Task: estimate the DFT-PBEsol result for the band of the Si-O stretch of OH bonded to Si (mixed with the motion of the slab's own bonds; bend of OH bonded to Si; the higher in wavenumber of 2 such; 4 modes per cell) at the reacting site after the step Zn-O-H* + HfCl4 → Zn-O-HfCl3* + HCl (earlier: ZnMe2 binds at O-H and loses Me as CH4, then H2O replaces the grafted group's Me with OH, releasing CH4) on α-cristobalite SiO2(101) with 4.9 single silanols per nm² (1.6 nm² cell) (remark: such values missed their lab check in r2SCAN+rVV10; the product may have lower forms).
Answer: intensity-weighted harmonic frequency ΣI_iω_i/ΣI_i 934 cm⁻¹